Computed values

compound; case; method; remark; O 1s BE shift (initial state only) vs. mean O BE of the defect-free film [eV]; initial-state contribution to the O 1s binding energy shift, referenced to the same atom with no defect present [eV]
a-InGaZnO4 obtained at a quenching rate of 3 K ps⁻¹; "O atom (of a hydroxyl; neighbours Ga at 1.85 Å (which has 4 O), Ga at 2.14 Å (5 O); H at 0.992 Å; 0.99 Å from the defect) at interstitial H (charge +1; as a hydroxyl; nearest metals Ga at 2.3 Å, Ga at 2.6 Å, In at 2.8 Å, In at 3.1 Å and In at 3.1 Å)"; r2SCAN; "not checked against measurements; a learned potential made the glass; without the cell's charged background, about 0.2 eV higher per unit of positive charge; with the core hole its sign may differ"; 0.79; 1.06